Computed values

Zn2SiO4 phase II, ε_biax = +1.5% in the (001) plane, all other strains zero | r²SCAN | mean nearest-neighbour distance: 1.744 angstrom | shortest Si nearest-neighbour distance: 1.647 angstrom | distance from Si to its farthest first-shell neighbor: 1.647 angstrom
N2 Nb1 Ti1 (No. 12) | rSCAN | near-Fermi-level density of states (DOS, window half-width ≈ 0.2 eV): 0.406 states/eV per atom
MoCo3GeSi3 (R3) | r²SCAN | near-Fermi-level density of states (DOS, window half-width ≈ 0.2 eV): 0.704 states/eV per atom
S2 Sn1, free-standing 2D crystal | HSE | calculated energy gap: 2.40 eV
Ge3 O8 Sn1 (No. 3), uniaxial strain ε = +2% along [001] | optB88-vdW | strain energy: 3.438 meV atom⁻¹ | tension-positive uniaxial stress: 5.324 GPa
Hf3 Mo1 N6 Ti2 (No. 6), under biaxial strain of -0.8% in the (010) plane | optB88-vdW | near-Fermi-level density of states (DOS, window half-width ≈ 0.4 eV): 0.386 states/eV per atom
Al2 O6 Sr1 Zr1 (No. 155), external pressure of 6 GPa | HSE | calculated smallest direct gap: 5.083 eV
Ir1 Nb2 Ni1 Si2 (No. 166) | MACE-MPA-0 (machine-learned potential) | single-crystal elastic constant C44: 49.46 GPa | Poisson's ratio (Hill): 0.361 | v_L (polycrystal): 4.769 km/s | shear sound speed (polycrystalline): 2.222 km/s | θ_D from the mean sound velocity: 293.2 K
Hg1 Se2 Zn1 (No. 186) | r2SCAN+D3(BJ) | single-crystal elastic constant C33: 107.7 GPa | single-crystal elastic constant C44: 17.26 GPa | Poisson's ratio (Hill): 0.351 | v_L (polycrystal): 3.489 km/s | shear sound speed (polycrystalline): 1.673 km/s | θ_D from the mean sound velocity: 190.2 K
C3 Ge2 (No. 160), external pressure of 8 GPa | GFN1-xTB (tight binding) | calculated energy gap: 0.00 eV
Cd2 S2 Se1 Zn1 (No. 156) | GGA-PBE | wavenumber of the lowest-lying optical phonon at the Brillouin zone centre (negative if imaginary): 40.28 cm-1
Mo1 S4 Se2 W2, free-standing 2D crystal | GGA-PBEsol (remark: doubtful) | valence band maximum below the vacuum level: 5.83 eV
Al2 S1 Se1 (No. 160), using the Ga2SeS cell parameters | r2SCAN+D3(BJ) | mean nearest-neighbour distance: 2.376 angstrom | mean Al-site bond distance (CN = 4): 2.423 angstrom
K1 Li1 Nb2 Se4 (No. 164) | GGA-PBEsol | ΔH_f: -1.09 eV atom⁻¹
Bi2 Ge1 S2 Te2, free-standing 2D crystal, ε_biax = +1.5% in plane | RPBE (remark: doubtful) | E_vac − E_CBM: 5.24 eV
Cl2 O1 Sr2 (No. 65), using the Sr2OBr2 cell parameters | WC | hole eff. mass (directional harmonic avg.): 2.086 m_0
Mg4 S3 Te1 (No. 6), uniaxial strain ε = +2.25% along [010] | r²SCAN | distance from S to its farthest first-shell neighbor: 2.499 angstrom | mean lateral strain ε_lat: -0.852 %
Cd1 O6 Zn5 (No. 115) | GGA-PBE | mass per unit volume: 5.662 g/cc | mean nearest-neighbour distance: 2.025 angstrom | a-axis lattice constant: 3.322 angstrom | lattice constant c: 14.23 angstrom | mean Cd-site bond distance (CN = 4): 2.216 angstrom
Mo1 Se2 Ti1 (No. 164) | PET-OMat-S (machine-learned potential) (remark: without LO-TO splitting) | highest-frequency Γ mode without LO–TO splitting: 239 cm-1
Al2 C1 N1 Zr4 (No. 164), using the Ti4Al2CN cell parameters | GGA-PBEsol | near-Fermi-level density of states (DOS, window half-width ≈ 0.2 eV): 0.489 states/eV per atom
GaAlNP (P3m1), +1.6% biaxial strain in the (0001) plane | GGA-PBE | a-axis lattice constant: 3.576 angstrom | lattice constant c: 11.62 angstrom | mass per unit volume: 3.658 g/cc | mean nearest-neighbour distance: 2.073 angstrom | shortest N nearest-neighbour distance: 1.905 angstrom | distance from N to its farthest first-shell neighbor: 2.136 angstrom
In2 P1 Sb1 (No. 115) | GGA-PBE (remark: doubtful) | G_VRH: 22.10 GPa | Young's modulus (Voigt–Reuss–Hill average): 57.08 GPa | single-crystal elastic constant C11: 76.84 GPa | single-crystal elastic constant C12: 25.38 GPa | single-crystal elastic constant C13: 34.69 GPa | single-crystal elastic constant C33: 68.06 GPa
orthorhombic BaTiO3, under biaxial strain of -1.6% in the (001) plane | GW (G₀W₀@PBE) | calculated smallest direct gap: 3.788 eV [experiment: unstrained BaTiO3 (P4mm): smallest direct gap = 3.05 eV (298 K, optical absorption)]
S2 Se2 Sn1 Zr1, free-standing 2D crystal, ε_biax = -3% in plane | GGA-PBE | strain energy: 18.37 meV atom⁻¹ | average in-plane stress σ_2D (+ tensile, − compressive): -2.498 N/m